Computed values

Formula	Space group	System	Theory	Magnetization M [Bohr magnetons per atom]
Sr2RuTaO6	P4/mmm	+2.25% uniaxial strain along [110]	DFT (PBEsol)	0.10
LiLaV3O8	P3	-	r2SCAN meta-GGA	0.23
trigonal In₂MnGeTe₅	P3m1, No. 156	-	DFT-LDA	0.46
Cr3MnSe4	P2/m	+2.4% uniaxial strain along [100]	r2SCAN meta-GGA	0.10
monoclinic Bi₂Ni₄O₉	P2₁, No. 4	-	r2SCAN meta-GGA	0.00
orthorhombic Mn₃B	Cmcm, No. 63	lattice fixed to that of Re₃B	DFT (PBE)	2.10
MnZnTi2O6	R3	+2.25% shear strain between [1-100] and [11-20]	PBEsol+U	0.50
hexagonal TaReS₄	P6̄m2, No. 187	-	DFT (PBE)	0.05